compound & space group & system & method & remark & formation energy [eV] \\
\hline
trigonal Zr$_{3}$Hf$_{3}$C$_{2}$N$_{4}$ & P3m1, trigonal & neutral Zr vacancy (site 1 of 3), vs. pure elements, 36 atoms/cell & PET-OMAD-S (machine-learned potential) & - & 5.72 \\
monoclinic Co$_{4}$B$_{3}$ & C2/c, monoclinic & neutral B vacancy (10-fold site), B-rich environment, 42 atoms per supercell & r2SCAN & - & 1.01 \\
rhombohedral NiPdCo$_{2}$Te$_{6}$ & R3, rhombohedral & neutral Co vacancy (next to 1 Pd and 6 Te), vs. pure elements, 30 atoms/cell & r2SCAN & doubtful: it relaxed to a cell whose proportions differ from the given one's by over 8% & 0.21 \\
monoclinic ordered Fe$_{5}$Ga$_{0.5}$Al$_{2.5}$ & C2, monoclinic & neutral Fe vacancy (11-fold site), vs. pure elements, 32 atoms/cell & r2SCAN & doubtful: the cells may differ in a second way, such as a distortion that only some of them made, so their differences needn't come from the stated change & 0.09 \\
monoclinic Al$_{5}$Cu$_{4}$Ru & Cm, monoclinic & neutral Cu vacancy (next to 6 Al, 3 Cu and 1 Ru), vs. pure elements, 30 atoms/cell & PET-OMat-S (machine-learned potential) & - & 1.32 \\
monoclinic Zn$_{2}$CdBeS$_{4}$ & Cm, monoclinic & neutral Be vacancy (site 2 of 2), vs. pure elements, 32 atoms/cell & HSE06 & doubtful: it includes the strain energy of another functional's geometry & 4.44 \\
trigonal ordered PtSe$_{1.8}$Te$_{0.2}$ & P3m1, trigonal & neutral Se vacancy (site 2 of 9), vs. pure elements, 60 atoms/cell & PET-MAD-S 1.6 (machine-learned potential) & doubtful: it includes the strain energy of another functional's geometry & 2.24 \\
rhombohedral Zn$_{5}$HgCdTe$_{7}$ & R3m, rhombohedral & neutral Zn vacancy (site 1 of 5), vs. pure elements, 42 atoms/cell & r2SCAN+SOC & doubtful: it includes the strain energy of another functional's geometry & 2.33 \\
Nb2MoVS8 & Pmm2 & neutral S vacancy (next to 1 Mo and 2 Nb), 24-atom cell, from the pure elements & HSE06+D3(BJ) & doubtful: it includes the strain energy of another functional's geometry & 3.50 \\
cubic PtIrGe & F$\bar{4}$3m, cubic & neutral Pt self-interstitial, vs. pure elements, 24 atoms/cell & PBEsol & - & 2.10 \\
rhombohedral MoNaCl$_{6}$ & R$\bar{3}$, rhombohedral & neutral Cl self-interstitial, vs. pure elements, 32 atoms/cell & PET-OMat-S (machine-learned potential) & - & 0.20 \\
TiMoCN & P3 & neutral C vacancy, 36-atom cell, from the pure elements & HSE06 & doubtful: it includes the strain energy of another functional's geometry & -0.27 \\
trigonal Ga$_{2}$Co$_{3}$Mn & P$\bar{3}$m1, trigonal & neutral Co vacancy (next to 4 Ga and 4 Mn), vs. pure elements, 36 atoms/cell & PET-OMat-S (machine-learned potential) & - & 0.97 \\
orthorhombic Al$_{12}$WNb$_{2}$Ti & Cmm2, orthorhombic & neutral W on the Nb site (site 2 of 2), vs. pure elements, 48 atoms/cell & r2SCAN-L & doubtful: it includes the strain energy of another functional's geometry & 1.12 \\
monoclinic Al$_{2}$Pd$_{7}$Sr$_{3}$ & C2/m, monoclinic & neutral Sr vacancy (16-fold site), vs. pure elements, 36 atoms/cell & HSE06 & doubtful: it includes the strain energy of another functional's geometry & 1.55 \\
tetragonal IrV$_{7}$ & I4/mmm, tetragonal & neutral Ir vacancy, V-rich environment, 32 atoms per supercell & HSE06 & doubtful: it includes the strain energy of another functional's geometry & 3.13 \\
orthorhombic Y$_{2}$FrF$_{7}$ & Cmmm, orthorhombic & neutral Y vacancy, vs. pure elements, 30 atoms/cell & PBEsol & - & 19.27 \\
tetragonal Si$_{2}$C & I$\bar{4}$m2, tetragonal & neutral Si vacancy (next to 4 C), Si-rich environment, 54 atoms per supercell & PET-OMAD-S (machine-learned potential) & - & 3.44 \\
Mg2Cd2SeTe3 & C2 & neutral Te vacancy (site 1 of 3), 32-atom cell, from the pure elements & rVV10 & doubtful: it includes the strain energy of another functional's geometry & 2.51 \\
hexagonal Al$_{6}$Pd$_{4}$Ca & P$\bar{6}$m2, hexagonal & neutral Pd vacancy (9-fold site), vs. pure elements, 33 atoms/cell & PBEsol & - & 2.52 \\
trigonal PtSn$_{4}$Se$_{10}$ & P$\bar{3}$m1, trigonal & neutral Se self-interstitial, vs. pure elements, 45 atoms/cell & mBEEF & doubtful: it includes the strain energy of another functional's geometry & 1.80 \\
trigonal Zn$_{5}$MgS$_{4}$Se$_{2}$ & P3m1, trigonal & neutral Se on the S site (site 1 of 4), vs. pure elements, 36 atoms/cell & MACE-MPA-0 (machine-learned potential) & - & 0.14 \\
ZrSn2Se6 & P-3m1 & neutral Sn-on-Zr antisite, 36-atom cell, from the pure elements & PET-OMat-S+D3(BJ) (machine-learned potential) & - & 3.37 \\
Zr8CO3 & C2/m & neutral O vacancy (site 1 of 2), 36-atom cell, from the pure elements & PBEsol & - & 5.51 \\
rhombohedral IrLiNa$_{2}$Cl$_{6}$ & R3, rhombohedral & neutral Ir vacancy, vs. pure elements, 40 atoms/cell & r2SCAN+D3(BJ)-ATM & - & 3.76 \\
monoclinic Nb$_{4}$TaSi$_{3}$ & C2/c, monoclinic & neutral Nb vacancy, vs. pure elements, 32 atoms/cell & r2SCAN+SOC & doubtful: it includes the strain energy of another functional's geometry & 3.38 \\
tetragonal HgAg$_{2}$GeTe$_{4}$ & I$\bar{4}$, tetragonal & neutral Ag vacancy (site 2 of 2), vs. pure elements, 32 atoms/cell & SevenNet-0+D3(BJ) (machine-learned potential) & - & 0.21 \\
monoclinic RuTa$_{2}$Si$_{2}$ & C2/m, monoclinic & neutral Ta vacancy, vs. pure elements, 30 atoms/cell & TPSS & doubtful: it includes the strain energy of another functional's geometry & 3.05 \\
tetragonal Sr$_{2}$Pd$_{4}$GeBi$_{3}$ & P$\bar{4}$m2, tetragonal & neutral Pd on the Bi site (5-fold site), vs. pure elements, 30 atoms/cell & r2SCAN & - & 1.56 \\
orthorhombic HfCaO$_{3}$ & Imma, orthorhombic & neutral Hf vacancy, vs. pure elements, 30 atoms/cell & r2SCAN & - & 18.59 \\
monoclinic Pt$_{3}$Ba$_{2}$ & C2/c, monoclinic & neutral Pt self-interstitial, Ba-rich environment, 30 atoms per supercell & r2SCAN+SOC & doubtful: it includes the strain energy of another functional's geometry & 2.84 \\
rhombohedral Cu$_{3}$NiCo$_{4}$ & R$\bar{3}$m, rhombohedral & neutral Ni vacancy, vs. pure elements, 32 atoms/cell & PBEsol & - & 1.57 \\